First-principles data

We ran r2SCAN meta-GGA on the Li_Cu defect in CuNi2TeO6 (space group R3, #146) (site fraction 1/4) (remark: doubtful: the cells may differ in a second way, such as a distortion that only some of them made, so their differences needn't come from the stated change) and found that its density of states within about 0.4 eV of the Fermi level is 0.264 states/eV per atom.
We ran r2SCAN+D3(BJ) on Y10Sn3As3 (space group P-62m) and found that its density of states within about 0.4 eV of the Fermi level is 0.648 states/eV per atom.
We ran r2SCAN meta-GGA on FeCo4NiPd2 (space group Cm, #8) and found that its formation energy is 0.04 eV/atom.
We ran TM on the (11-20) face of La3P2S (space group P-3m1, #164) (thickness t = 6.3 Å) and found that its calculated band gap is 0.00 eV.
We ran r2SCAN+rVV10 on the Li_Si defect in B20 FeSi (site fraction 1/16) (remark: doubtful: the moment doesn't fit the electron count, so bands are partly filled on this k-mesh) and found that its calculated gap between filled and empty levels is 0.000 eV.
We ran v2-sregTM on the (10-10) face of CaLa2Te3 (space group P-3m1, #164) (thickness t = 15.5 Å) and found that its calculated band gap is 0.00 eV.
We ran DFT (PBEsol) on the neutral Ti_W defect (next to 4 Ti and 4 W) in Ti3W5 (space group C2/m, #12) (supercell of 24 atoms, under tungsten-rich conditions) and found that its formation energy is 0.33 eV.
We ran BEEF-vdW on the neutral Hf_Ge defect in HfIrGe (space group P6_3mc, #186) (36-atom supercell, referenced to the pure elements) (remark: doubtful: it includes the strain energy of another functional's geometry) and found that its formation energy is 0.83 eV.
We ran r2SCAN+rVV10 on the (110) face of Ir4Ni5 (space group I4/mmm, #139) (thickness t = 22.0 Å) and found that its surface energy is 3.14 J/m2.
When Be12Mo (space group I4/mmm) is calculated with OFR2, the density of states within about 0.4 eV of the Fermi level is 0.163 states/eV per atom.
When the neutral Zn_S defect in Zn4SSe2Te (space group I-4, #82) (32-atom simulation cell) is calculated with DFT (PBEsol) (remark: doubtful: the moment doesn't fit the electron count, so bands are partly filled on this k-mesh), the net spin moment of the cell is 0.812 μB and the largest spin moment on one atom is 0.093 μB.
Experiment gives MnAl (τ, P4/mmm) an ordered moment of 1.94 μB (for Mn). We ran HSE12s on MnAl (space group Pm-3m) and found that its density of states within about 0.2 eV of the Fermi level is 0.273 states/eV per atom, its spin polarisation near the Fermi level is -56.10 % and its largest spin moment on one atom is 4.011 μB.
We ran HSE06+D3 on Ge2PtS2Te2 (space group C2/m, #12) and found that its mean spacing of the layers is 7.984 Å.
We ran DD-r2SCANH on Na3MoO3F3 (space group R3, #146) and found that its calculated widest gap near the Fermi level is 8.091 eV and its calculated gap between filled and empty levels is 8.091 eV.
When TiWO3 (space group C2/m, #12) is calculated with r2SCAN meta-GGA, the density of states within about 0.2 eV of the Fermi level is 0.566 states/eV per atom.
When the (100) face of HgZn2SSe2 (space group I-4m2, #119) (thickness t = 4.0 Å) is calculated with DFT (PBEsol), the ionization energy is 5.29 eV.